Formula & Space group & System & Method & Remark & Defect formation enthalpy ΔHf [eV] \\
\hline
MgCd3Zn4O8 & P3m1 & V_Zn⁰ defect (site 1 of 2), relative to the pure elements, supercell of 32 atoms & DFT (PBEsol) & - & 5.5 \\
GeSi4 & Cm & neutral Ge vacancy (site 2 of 2), 30-atom cell, Si-rich & AM05 & doubtful: it includes the strain energy of another functional's geometry & 3.6 \\
gold diantimonide & Pa-3 & V_Sb⁰ defect, supercell of 24 atoms, under gold-rich conditions & DFT (PBE) & doubtful & 1.1 \\
Sn2GeSiO8 & Cmm2 & V_O⁰ defect (site 4 of 4), relative to the pure elements, supercell of 24 atoms & DFT (PBE) & doubtful: it includes the strain energy of another functional's geometry & 4.0 \\
GaNbS2Se2 & Pm & neutral S vacancy (2-fold site), 24-atom cell, from the pure elements & MACE-MPA-0+D3(BJ) (machine-learned potential) & - & 1.6 \\
HfZr2N3 & P21/m & neutral N vacancy (next to 2 Hf and 4 Zr), 24-atom cell, from the pure elements & MACE-MPA-0 (machine-learned potential) & - & 3.1 \\
SiGe & Pmma & Ge_Si⁰ defect, -1.2% biaxial strain in the (100) plane (cubic {110}), 32-atom supercell, Si-rich conditions & DFT (PBEsol) & - & 0.0 \\
SnHfNb2S8 & P3m1 & V_S⁰ defect (site 2 of 8), relative to the pure elements, supercell of 48 atoms & r²SCAN+D3(BJ) & - & 4.4 \\